Simulation summary

According to r2SCAN ΔSCF on r2SCAN+rVV10 geometries, a C atom (in C3H6O2; bonded to 2 O and C, and to Si of the surface) of reacted EtCOOH (inserted into a surface Si-Si bond) on Si(100)-(2×1) slab with one OH at the same end of every dimer in a row and one H at the opposite end (surface coverage 0.85 nm⁻²) (remark: other products may be lower) has a core-level C 1s binding energy (from the vacuum level of the adsorbate-free surface, calibrated to one measured line) of 291.71 eV. According to r²SCAN, a Ga atom (bonded to 4 O; 2.45 Å from the defect) at interstitial H (charge +1; as a hydroxyl; nearest metals Ga at 2.4 Å, Ga at 2.5 Å, In at 2.5 Å, In at 2.6 Å and Zn at 3.3 Å) in glassy InGaZnO$_{4}$ (remark: such values missed their lab check; a learned potential made the glass; the sign means little, as η is near 1) has a quadrupole coupling C_Q of ⁷¹Ga of 15.5 MHz and a field-gradient asymmetry η of 0.92. According to PBEsol at r2SCAN's lattice, the B$_{\mathrm{Si}}$–Na$_{\mathrm{i}}$ complex in alpha-quartz SiO$_{2}$ (charge +1, C1 symmetry, local vibrational mode: the highest of 4) (remark: its lab check passed, but had no case like this) has a harmonic wavenumber of 1360 cm-1. According to PBEsol on r2SCAN+rVV10 geometries, a proton sitting on O at the 180° domain wall parallel to (110) in the polar orthorhombic Pca2₁ phase of HfO$_{2}$ (with the tetragonal pattern reversed and the polar layers in register, charge +1, defect at (0.25, 0.75, 0.25) of the non-polar parent's cell, 3-fold O site, one defect per 73 Å² of wall, wall moving with oxygen crossing the cation plane) (remark: not checked against measurements; depends on the cell's width; a lower path may be missing; uncorrected for its images' field, which can attract the wall) has a barrier for the wall to step through the defect (easier direction) of 0.224 eV, a barrier for the wall to step through the defect (harder direction) of 0.328 eV, a highest overall climb for the wall to pass the defect (easier direction) of 0.429 eV and a highest overall climb for the wall to pass the defect (harder direction) of 0.429 eV. At the harmonic transition-state theory on rev-vdW-DF2 level, the reaction Ru(chd)* + O* → Ru(cyclo[CH2CHCHCHCHCH])* + OH* on Ru(10-15) (chd: 1,3-cyclohexadiene) (remark: this method missed its lab check on barriers; the barrier may be far too high, as the path may not begin at the reactant's lowest pose) shows a log10 of the forward rate constant in s⁻¹ (200 °C, per site at unit coverages) of -0.3, a log10 of the forward rate constant in s⁻¹ (300 °C, per site at unit coverages) of 2.0, a log10 of the forward rate constant in s⁻¹ (400 °C, per site at unit coverages) of 3.7 and a log10 of the backward rate constant in s⁻¹ (300 °C, per site at unit coverages) of 1.5. According to rev-vdW-DF2, AlHI adsorbed on Mo(110) (remark: an adsorbate has partly split; some starts fell apart, so it may be short-lived) has a net Bader charge on the adsorbate of -0.29 e, a work function change on adsorption (one adsorbate per 1.12 nm²) of -0.43 eV and a highest harmonic wavenumber of the adsorbate of 1315 cm-1. According to r2SCAN+rVV10, perovskite SrTiO$_{3}$:Hf (2 Hf_Ti per 8 f.u.) (one quasi-random cell, stress-free, space group Cc) (remark: not checked against measurements; functionals give different space groups) has a largest displacement of O from its ideal site of 0.45 Å. At the transition-state theory on ωB97M-V//r2SCAN+rVV10 level, the reaction O-H* + Ru(tmm)(CO)3 → O-Ru(CO)3(tmm·H)* (Ru(tmm)(CO)3 = tricarbonyl(trimethylenemethane)ruthenium) at a full inhibitor layer of (dimethylamino)trimethylsilane (bound by SiMe3(NMe2) + H* → SiC3H9* + C2H7N; 2.5 per nm²) on amorphous HfO$_{2}$ with 6.7×10¹⁴ OH/cm² (1.19 nm² supercell, gas pressure 10 Pa) (remark: not checked against measurements; from a constrained structure, not a true saddle; one patch of a glass that a learned potential made; with estimated vibrations) shows a Arrhenius activation energy of the reaction from the adsorbed state (250 °C) of 2.29 eV, a log10 of the rate constant of the reaction from the adsorbed state in s⁻¹ (250 °C) of -10.2, a log10 of the reverse rate constant in s⁻¹ (250 °C) of 1.0 and a log10 of the forward rate per site in s⁻¹, ignoring the reverse reaction (250 °C) of -16.8. According to r²SCAN, a substrate-free layer, 0.8 nm thick, parallel to the (0001) plane of MoP (P-6m2, No. 187) (5 atomic layers, Mo-terminated on both sides, ordered H adlayer of 5.5 atoms/nm² on the top surface) (remark: not checked against measurements; magnetic here, unlike the bulk, perhaps spuriously) has an adsorption energy per H atom (against ½ H2, negative if bound, without zero-point energy) of -0.93 eV. According to PBE0-D3(BJ) on r2SCAN+rVV10 geometries, the reaction Si-O + HBr → Si-Br + H-O of one molecule with one Si-O bond in organosilicate glass (SiCOH) with CH2 as a quarter of its bridges (modelled as Si32C16O48H32) (at one 1.62 Å bond picked as typical, with the attacked Si bonded to 4 O, and the leaving O to 2 Si at an angle of 136° to the bond) (remark: the glass is a bond-switching model; the attacked bond doesn't fully break) has a calculated gap of the cell at Γ (at the transition state) of 6.37 eV and a calculated gap of the cell at Γ (in the product) of 6.75 eV. According to r2SCAN+rVV10, a 3-atom Pd cluster on bare α-Al2O3(0001) (lowest flat-lying form) (remark: the flat form isn't level) has a shortest Pd-Pd distance within the cluster of 2.51 Å, a shortest distance to a surface O atom of 2.16 Å, a net Bader charge on the cluster of -0.18 e, a net Hirshfeld spin moment on the cluster of 1.8 μB and an adhesion energy against the free cluster frozen in this shape (positive if bound) of 3.45 eV. According to transition-state theory on rev-vdW-DF2//r2SCAN+rVV10, the reaction [C8H17S]* + Ru(tmm)(CO)3 → [C8H17S]Ru(tmm)(CO)2* + CO (Ru(tmm)(CO)3 = tricarbonyl(trimethylenemethane)ruthenium) at a full inhibitor layer of 1-octanethiol (bound by OctSH → C8H17S* + ½ H2; 6.1 per nm²) on bare (111) face of copper (1.48 nm² supercell, gas pressure 10 Pa) (remark: not checked against measurements; from a constrained structure, not a true saddle; with estimated vibrations) has a log10 of the rate constant of the reaction from the adsorbed state in s⁻¹ (250 °C) of -77.8.